| formula | space group | theory | remark | result | expt. |
|---|---|---|---|---|---|
| P63/mmc NiSb(0001) on P-3m1 La2O3(0001) | - | r2SCAN+rVV10 with HSE06 band edges | this method failed a lab check: a barrier's change between two metals on one substrate | electron barrier 1.70 eV; hole barrier 3.57 eV | - |
| CsY₃ThNi₃C₉ | Pmn2₁ | r2SCAN | the crystal is unstable | energy given off on taking up solid Mg 0.02 eV per Mg atom | - |
| MgB₂ (101̄1)/hexagonal BN (0001) | - | r2SCAN+rVV10 | this method failed a lab check: work of separation | work of separation 0.403 J/m² | - |
| Hf₃N₂ | Immm | r2SCAN+rVV10 | - | energy of formation -1.61 eV per atom | - |
| R-3m CdCN2(11-20) on P-4m2 HgCdTe2(100) [zincblende (110)] | - | r2SCAN+rVV10 with HSE06 band edges | - | valence offset (film less substrate) -0.850 eV; conduction offset (film less substrate) 2.32 eV | - |
| P4/mmm FePd(100) on I-42d CuAlS2(110) | - | r2SCAN+rVV10 | this method failed a lab check: work of separation | work of separation 1.73 J/m² | - |
| Al (110)/GaP (110) | - | r2SCAN+rVV10 | this method failed a lab check: work of separation | work of separation 1.24 J/m² | - |
| Al₀.₁₈₇₅Ga₀.₈₁₂₅N/Al₀.₇₅Ga₀.₂₅N heterojunction on a (0001) Al₀.₁₈₇₅Ga₀.₈₁₂₅N substrate | - | HSE06 with spin–orbit coupling | this method failed a lab check: barrier for holes | hole barrier from the first layer into the second 0.339 eV | - |
| SiO₂ (silicon dioxide) | I4̄2d | r2SCAN | - | density 2.23 g/cm³; energy above competing phases 6 meV/atom; cohesive energy 6.47 eV/atom | SiO2 (phase not stated): cohesive energy 1864.9 kJ/mol (enthalpy of atomisation at 298 K); SiO2 (α-tridymite): density 2.26 g/cm³ |
| bilayer Bi₂S₃ | - | r2SCAN+rVV10 | this method failed a lab check: work of separation | work of separation 0.270 J/m² | - |
| Rh (111)/Pt₂Si (101) | - | r2SCAN+rVV10 | - | work of separation 3.21 J/m²; shortest distance across 2.51 Å; contact potential 0.215 eV | - |
| AlSb (110)/Zn₃Mo₂O₉ (001) stack | - | r2SCAN+rVV10 with HSE06 band edges | - | valence offset (film less substrate) 3.05 eV; conduction offset (film less substrate) 0.204 eV | - |
| Ti₂Ir₅Ga | P4/mmm | r2SCAN | - | volume 14.3 Å³ per atom | - |
| In₀.₇₅Ga₀.₂₅As₀.₅₆₂₅P₀.₄₃₇₅/In₀.₃₇₅Al₀.₆₂₅As₀.₇₅P₀.₂₅ heterojunction on a (001) InP substrate | - | HSE06 with spin–orbit coupling | - | electron barrier from the first layer into the second 0.710 eV; hole barrier from the first layer into the second 0.147 eV; theoretical first layer's gap 0.894 eV; theoretical second layer's gap 1.75 eV | - |
| Mg (0001)/FePd (101) | - | r2SCAN+rVV10 | - | work of separation 2.57 J/m²; shortest distance across 2.53 Å; contact potential -0.884 eV | - |
| Fm-3m ThP(100) on Fd-3m Ge(100), fit 4 | - | r2SCAN+rVV10 | this method failed a lab check: work of separation | work of separation 1.49 J/m² | - |